Simulation summary

Compound & Case & Theory & Remark & Infrared intensity (per cell, summed over both in-plane directions) [km/mol] \\
\hline
alpha-cristobalite SiO2 (101) surface carrying 4.9 × 10¹⁴ single silanols/cm² & band of the antisymmetric Hf-Cl stretch of Cl bonded to Hf (one mode per cell) at the reacting site before the step O-HfCl3* + MeOH → O-HfCl2(OMe)* + HCl (earlier: HfCl4 binds at O-H and loses Cl as HCl), computational cell 1.6 nm² in area & DFT (PBEsol) & not checked against measurements; less sure, as it couples to atoms that were held; rough, from few k-points & 140 \\